| Compound | Space group | Case | Functional | Remark | Formation enthalpy [eV/atom] |
|---|---|---|---|---|---|
| Lu2TeSeH2 | P-6m2 | 1 + 1 superlattice | PET-OMat-S (machine-learned potential) | - | -1.21 |
| CaPdCuGe2 | I-4m2 | - | HSE06 | doubtful: it includes the strain energy of another functional's geometry | -0.57 |